Calculated properties

When CeNi4Al (space group Cmmm) is calculated with DFT (r2SCAN), the Im ε_inter at ħω = 0.5 eV is 83, the Im ε_inter at ħω = 0.75 eV is 60, the Im ε_inter at ħω = 1 eV is 55, the Im ε_inter at ħω = 1.25 eV is 47, the Im ε_inter at ħω = 1.5 eV is 34 and the Im ε_inter at ħω = 2 eV is 21.
We ran DFT (r2SCAN) on CoPd2Te2 (space group Ibam) and found that its abs(CQ) for Pd is 53.9 MHz, its max. NQR freq. (Pd) is 14.4 MHz, its Te-site Vzz is -10.6 ×10²¹ V/m² and its ηQ(Te) is 0.14.
We ran r²SCAN+rVV10 on Rb4GeWSe6 (space group P1) and found that its Bader volume averaged over Rb sites is 29.5 Å³, its Bader volume averaged over Ge sites is 19.1 Å³, its Bader volume averaged over W sites is 19.2 Å³ and its Bader volume averaged over Se sites is 41.7 Å³.
We ran DFT (r2SCAN) on Cs2CdCr4O14·2H2O (space group P-1) and found that its density-of-states mass of conduction electrons is 19 m0, its effective density of states in the conduction band at 300 K is 2.1e+21 per cm³, its energy offset of the second conduction band from the first is 0.00 eV, its hole effective mass is 9.3 m0, its DOS effective mass m*_DOS (holes) is 7.5 m0 and its 300 K effective density of valence-band states NV is 5.2e+20 per cm³.
We ran r²SCAN shifted to the HSE06 gap on RbLi6OsO6 (space group R-3m) and found that its static index of refraction (electronic only) is 1.92, its ε∞ is 3.68, its real refractive index (589 nm) is 1.97, its birefringence Δn at long wavelengths is 0.044, its birefringence at 589 nm is 0.051 and its Abbe value is 19.
We ran DFT (r2SCAN) on ZnAlF5 (space group C2/c) and found that its nearest-neighbour Al–F distance is 1.79 Å and its nearest-neighbour Zn–F distance is 1.90 Å.
When Rh2CuGa (space group Fm-3m) is calculated with DFT (r2SCAN), the n(Ga 4p) per atom summed over filled states is 2.2 and the EF-referenced center of mass of the occupied Ga 4p partial DOS is -3.77 eV.
When Ba2AgZrTe5 (space group Cmc2_1) is calculated with r²SCAN+rVV10, the nearest-neighbour Ag–Te distance is 2.73 Å, the nearest-neighbour Zr–Te distance is 2.93 Å and the nearest-neighbour Ba–Te distance is 3.38 Å.
We ran DFT (r2SCAN) on HgMn(SCN)4 (space group I-4) and found that its bulk modulus K is 9 GPa.
When Ba2NdMoO6 (space group C2/m) is calculated with r²SCAN+U, the energy offset ΔE to the next same-spin valence band is 1.70 eV.
We ran r²SCAN+rVV10 on C14H14N4O2 (space group P2_1/c) and found that its mean atomic volume is 9 Å3/atom.
When MgFe4Al8 (space group I4/mmm) is calculated with DFT (r2SCAN), the computed E_gap is 0.0 eV.
We ran DFT (r2SCAN) on Rb2AgMg2F7 (space group I4/mmm) and found that its mean atomic volume is 14 Å3/atom.
When 1T-platinum ditelluride is calculated with r²SCAN+rVV10, the bulk modulus K is 57 GPa.
When Pb3Ga10GeO20 (space group C2/m) is calculated with DFT (r2SCAN), the n(Pb 6s) per atom summed over filled states is 1.8, the VBM-referenced center of mass of the occupied Pb 6s partial DOS is -5.13 eV, the n(Pb 6p) per atom summed over filled states is 0.8, the VBM-referenced center of mass of the occupied Pb 6p partial DOS is -2.46 eV, the n(Ga 4s) per atom summed over filled states is 0.5 and the VBM-referenced center of mass of the occupied Ga 4s partial DOS is -5.74 eV.
We ran DFT (r2SCAN) on Hf3Ni2IrGa3 (space group P-62m) and found that its Im ε_inter at ħω = 0.5 eV is 30, its Im ε_inter at ħω = 0.75 eV is 28, its Im ε_inter at ħω = 1 eV is 20, its Im ε_inter at ħω = 1.25 eV is 12, its Im ε_inter at ħω = 1.5 eV is 19 and its Im ε_inter at ħω = 2 eV is 19.
When NaLiY2S4 (space group Imma) is calculated with DFT (r2SCAN), the abs(CQ) for Li is 0.0075 MHz and the max. NQR freq. (Li) is 0.0037 MHz.
When LaAu3Sb2 (space group P-1) is calculated with DFT (r2SCAN), the formation energy from the elements is -0.5 eV/atom.
When BiZnInS4 (space group Imma) is calculated with DFT (r2SCAN), the Bader volume averaged over Bi sites is 20.8 Å³, the Bader volume averaged over Zn sites is 14.5 Å³, the Bader volume averaged over In sites is 15.4 Å³ and the Bader volume averaged over S sites is 28.1 Å³.
We ran DFT (r2SCAN) on Zr5Ru (space group C2/m) and found that its small-sphere absorption in water over the 400–700 nm range is 13 μm²/μm³ and its small-sphere absorption in water over the 700–1350 nm range is 4.9 μm²/μm³.
When C4H8BrNO2 (space group P2_12_12_1) is calculated with r²SCAN+rVV10, the density-of-states mass of conduction electrons is 6.8 m0, the effective density of states in the conduction band at 300 K is 4.4e+20 per cm³, the energy offset of the second conduction band from the first is 0.00 eV, the hole effective mass is 10 m0, the DOS effective mass m*_DOS (holes) is 9.7 m0 and the 300 K effective density of valence-band states NV is 7.6e+20 per cm³.
We ran DFT (r2SCAN) on Ca2RuPtN (space group P4/mmm) and found that its hyperbolic bandwidth is 0.00 eV and its mean imaginary part of the interband dielectric function from 800 to 2500 nm is 25.
We ran DFT (r2SCAN) on Ti4In2BN (space group P-3m1) and found that its rigidity modulus is 88.0 GPa, its Young's modulus is 215 GPa, its ν is 0.22, its ρ is 6.07 g/cm3, its bulk modulus B is 129 GPa and its universal elastic anisotropy (AU) is 0.03.
We ran DFT (r2SCAN) on HoRhIn (space group P-62m) and found that its mean Bader charge on holmium atoms is 1.56 e, its mean Bader charge on rhodium atoms is -1.50 e and its mean Bader charge on indium atoms is -0.06 e.